{"compound": "ZnHfS3", "space_group": "R-3c", "method": "MACE-MPA-0 (machine-learned potential)", "shear modulus (Hill average) [GPa]": 32.57, "Young's modulus (Hill average) [GPa]": 86.60, "elastic constant C11 [GPa]": 150.7, "elastic constant C12 [GPa]": 79.99, "elastic constant C13 [GPa]": 57.67, "elastic constant C33 [GPa]": 98.36}
{"compound": "Br6F3Lu2Y", "space_group": "C2/m, no. 12", "method": "HSE06+D3(BJ)", "shear modulus (Hill average) [GPa]": 17.57, "Young's modulus (Hill average) [GPa]": 43.45, "highest zone-centre vibration of the computed cell [cm⁻¹]": 523.2, "energy of mixing from YFBr2 and LuFBr2 in the Immm structure [meV/atom]": 0.060, "Poisson's ratio (Hill average)": 0.236}
{"compound": "Cl6KPb2Tl", "space_group": "R3, no. 146", "method": "DFT-LDA", "remark": "doubtful: it relaxed to a cell whose proportions differ from the given one's by over 8%", "shear modulus (Hill average) [GPa]": 2.97, "Young's modulus (Hill average) [GPa]": 8.36, "elastic constant C11 [GPa]": 43.19, "elastic constant C12 [GPa]": 32.03, "elastic constant C13 [GPa]": 15.34, "elastic constant C33 [GPa]": 8.63}
{"compound": "CuNbPdRu", "space_group": "Pmmm, no. 47", "method": "MACE-MPA-0 (machine-learned potential)", "shear modulus (Hill average) [GPa]": 87.49, "Young's modulus (Hill average) [GPa]": 232.9, "Poisson's ratio (Hill average)": 0.331, "longitudinal speed of sound in a polycrystal [km/s]": 5.763, "transverse speed of sound in a polycrystal [km/s]": 2.896, "elastic Debye temperature [K]": 396.7}
{"compound": "MgB2O4", "space_group": "C2/c", "method": "SevenNet-l3i5 (machine-learned potential)", "shear modulus (Hill average) [GPa]": 73.82, "Young's modulus (Hill average) [GPa]": 187.4, "Poisson's ratio (Hill average)": 0.270, "longitudinal speed of sound in a polycrystal [km/s]": 8.550, "transverse speed of sound in a polycrystal [km/s]": 4.802, "elastic Debye temperature [K]": 790.7}
{"compound": "TiMo2Si2C5", "space_group": "R3m", "method": "PET-OMAD-S (machine-learned potential)", "shear modulus (Hill average) [GPa]": 42.76, "Young's modulus (Hill average) [GPa]": 120.0, "elastic constant C11 [GPa]": 305.8, "elastic constant C12 [GPa]": 135.9, "elastic constant C13 [GPa]": 150.1, "elastic constant C33 [GPa]": 394.1}
{"compound": "Cd4S4SeZn", "space_group": "R3m, no. 160", "method": "PET-MAD-S 1.6 (machine-learned potential)", "shear modulus (Hill average) [GPa]": 17.10, "Young's modulus (Hill average) [GPa]": 46.84, "elastic constant C11 [GPa]": 87.62, "elastic constant C12 [GPa]": 46.94, "elastic constant C13 [GPa]": 43.13, "elastic constant C33 [GPa]": 98.12}
{"compound": "In3N6Sc2Y", "space_group": "P3m1, no. 156", "method": "PET-OMat-S (machine-learned potential)", "shear modulus (Hill average) [GPa]": 94.98, "Young's modulus (Hill average) [GPa]": 239.2, "elastic constant C11 [GPa]": 321.7, "elastic constant C12 [GPa]": 102.7, "elastic constant C13 [GPa]": 82.87, "elastic constant C33 [GPa]": 312.1}